Calculated properties

Calculations on triclinic SnGeBi$_{2}$Te$_{5}$ (P1) (56% unlike-species pairs, P1 ordering) with PBEsol (remark: doubtful: the gap is so narrow that the bands may be inverted) yield a CBM effective mass of 0.12 m0.